According to LAK on r2SCAN geometries, a Zn atom (bonded to 4 O; 2.43 Å from the defect) at interstitial H (charge -1; as a hydroxyl; nearest metals Zn at 2.4 Å, Ga at 2.5 Å, In at 2.6 Å, In at 2.7 Å and Zn at 3.0 Å) in amorphous InGaZnO4 quenched at 3 K/ps (remark: such values missed their lab check; a learned potential made the glass; it may ionize in a larger cell; metals trap two of the electrons, and in HSE06 such forms are almost never as stable as charge +1; includes a lasting rearrangement of the glass) has a nuclear quadrupole coupling constant C_Q of ⁶⁷Zn of 34.2 MHz.